Computed values

Compound	System	Theory	Remark	C 1s core-level binding energy shift relative to substitutional C on the Si site in charge state 0 [eV]
low quartz (O₂Si)	Hf_Si–C_Si pair, charge 0, atom: C with 4 O at 1.36 to 1.41 Å, part of the defect	HSE06 ΔSCF on r2SCAN geometries	such values missed their lab check	-0.56